{"compound": "Au2Ag3Zn6", "space_group": "C2/m", "method": "WC", "remark": "doubtful", "DOS near E_F (about ±0.4 eV) [states/eV per atom]": 0.295}
{"compound": "monoclinic BaPt2Sb2", "space_group": "C2/m", "system": "neutral platinum vacancy (next to 1 Pt and 4 Sb), 40-site supercell", "method": "DFT-PBEsol", "DOS near E_F (about ±0.4 eV) [states/eV per atom]": 0.491}
{"compound": "tetragonal PtPd9Zn2", "space_group": "P4/mmm", "system": "neutral platinum-on-zinc antisite, 48-site supercell", "method": "hybrid DFT (HSE06)", "DOS near E_F (about ±0.4 eV) [states/eV per atom]": 0.816}
{"compound": "hexagonal MgGa", "space_group": "P-6m2", "system": "indium-for-gallium substitution, 1 of 18 replaced", "method": "DFT (r2SCAN)", "remark": "doubtful", "DOS near E_F (about ±0.4 eV) [states/eV per atom]": 0.319}
{"compound": "orthorhombic Sc3Ni4Ge2Si2", "space_group": "Immm", "system": "neutral silicon-on-germanium antisite, 33-site supercell", "method": "HSE12", "DOS near E_F (about ±0.4 eV) [states/eV per atom]": 0.252}
{"compound": "La4In2O", "space_group": "I4/mmm", "method": "HISS", "DOS near E_F (about ±0.4 eV) [states/eV per atom]": 0.521}
{"compound": "cubic LiCu3MnSe4", "space_group": "P-43m", "system": "neutral manganese-on-lithium antisite, 36-site supercell", "method": "DFT-PBEsol", "DOS near E_F (about ±0.4 eV) [states/eV per atom]": 0.400, "spin polarization near E_F [%]": 80.99, "M_tot per cell [Bohr magnetons]": 18, "maximum spin magnetic moment on a single atom [Bohr magnetons]": 3.861}
{"compound": "orthorhombic TaMoS4", "space_group": "Pmma", "method": "r²SCAN+rVV10", "DOS near E_F (about ±0.4 eV) [states/eV per atom]": 0.433}